Simulation summary

formula	system	theory	remark	result
β-Si3N4(0001) with 6.0 NH2/nm² and 6.0 NH/nm²	band of the Si-N stretch of NH2 bonded to Si (mixed with the motion of the slab's own bonds; rock of NH2 bonded to Si; 7 modes per cell) at the reacting site after the step N-MoF5* + N2H4 → N-MoF4(NHNH2)* + HF (earlier: MoF6 binds at N-H and loses F as HF; one surface proton had also moved), cell area 1.5 nm²	r²SCAN+rVV10	the product may have lower forms	avg. bond length (stretching bonds) 1.712 Å; Cartesian interatomic force constant along the bond 22.1 eV/Å²; assigned motion's contribution to the vibrational band 66 %
pristine W(110) slab	band of the Mo-O stretch of O bonded to Mo and two W (mixed with the symmetric W-O stretch of O bonded to Mo and two W; one mode per cell) at the reacting site before the step MoO2Cl* → MoO2* + Cl* (earlier: MoO2Cl2 dissociates at its bond to Cl), cell area 1.1 nm²	rev-vdW-DF2	other bonds also changed, which the equation doesn't show	avg. bond length (stretching bonds) 1.961 Å
hydroxylated α-Al2O3(0001), with 15.3 bridging OH per nm²	band of the symmetric C-H stretch of CH3 bonded to Si (3 modes per cell) at the reacting site before the step O-SiMe3* + Al2Me6 → O-Al2Me5* + SiMe4 (earlier: SiMe3(NMe2) binds at O-H and loses NMe2 as HNMe2), 1.4 nm² cell	DFT (PBEsol)	-	avg. bond length (stretching bonds) 1.105 Å
uncovered AlN(10-10)	band of the C-H stretch of CH3 bonded to N (the highest in wavenumber of 6 such; one mode per cell) at the reacting site after the step Hf(NMe2)4 → Hf(NMe2)3* + NMe2*, cell area 0.9 nm²	r²SCAN+rVV10	the product may have lower forms	avg. bond length (stretching bonds) 1.082 Å; Cartesian interatomic force constant along the bond 32.0 eV/Å²
(101)-oriented alpha-cristobalite SiO2 with 4.9 Q3 Si-OH surface sites per nm²	band of the Si-O stretch of O bonded to Hf and Si (mixed with the Hf-O stretch of O bonded to Hf and Si; one mode per cell) at the reacting site after the step O-HfCl3* + H2Se → O-HfCl2(SeH)* + HCl (earlier: HfCl4 binds at O-H and loses Cl as HCl), cell area 1.6 nm²	r²SCAN+rVV10	the product may have lower forms	avg. bond length (stretching bonds) 1.618 Å; Cartesian interatomic force constant along the bond 23.8 eV/Å²; assigned motion's contribution to the vibrational band 53 %
amorphous InGaZnO4 with 6.9 OH/nm²	band of the O-H stretch of OH bonded to two Zn (one mode per cell) at the reacting site before the step O-H* + TiCl4 → O-TiCl3* + HCl, cell area 1.2 nm²	rev-vdW-DF2	one small patch, and a learned potential made the glass	avg. bond length (stretching bonds) 0.982 Å
bare Mo(110)	band of the symmetric Mo-N stretch of NH2 bonded to two Mo (2 modes per cell) at the reacting site after the step N2H4 → NH2* + NH2* (N2H4 dissociates at its N-N bond), 1.1 nm² cell	rev-vdW-DF2	the product may have lower forms	avg. bond length (stretching bonds) 2.178 Å
pristine Rh(111) slab	band of the C-H stretch of CH bonded to two C and Rh (the lower in wavenumber of 2 such; one mode per cell) at the reacting site after the step RuCp2 → Ru(C5H5)* + C5H5*, cell area 1.0 nm²	r²SCAN+rVV10	the product may have lower forms	avg. bond length (stretching bonds) 1.089 Å; Cartesian interatomic force constant along the bond 31.3 eV/Å²
otherwise clean Si(001)-(2×1) surface	band of the Si-Cl stretch of Cl bonded to Si (one mode per cell) at the reacting site before the step Cl* + H* → HCl(g) (at neighbouring atoms of two dimers in one row (Si-Cl and Ge-H)), cell area 2.4 nm²	DFT (PBEsol)	-	avg. bond length (stretching bonds) 2.093 Å
pristine Ru(0001) slab	band of the Ru-O stretch of O bonded to Ru (one mode per cell) at the reacting site after the step RuO4 → RuO3* + O*, cell area 1.0 nm²	rev-vdW-DF2	the product may have lower forms	avg. bond length (stretching bonds) 1.683 Å
pristine Ir(111) slab	band of the C-C stretch of CH bonded to two C and Ru (mixed with the bend of CH bonded to two C and Ru; the lower in wavenumber of 2 such; 5 modes per cell) at the reacting site after the step Ru(EtCp)2 → C14H17Ru* + H* (Ru(EtCp)2 dissociates at a C-H bond of an ethyl's CH3), cell area 1.0 nm²	DFT (PBEsol)	the product may have lower forms	avg. bond length (stretching bonds) 1.433 Å
hydroxylated m-HfO2(-111) with 2.3 terminal and 2.3 bridging OH groups per nm²	band of the Hf-O stretch of OH bonded to two Hf (mixed with the bend of OH bonded to two Hf; the higher in wavenumber of 2 such; one mode per cell) at the reacting site after the step O-H* + HfBr4 → O-HfBr3* + HBr, cell area 1.3 nm²	r²SCAN+rVV10	the product may have lower forms	avg. bond length (stretching bonds) 2.048 Å; Cartesian interatomic force constant along the bond 11.5 eV/Å²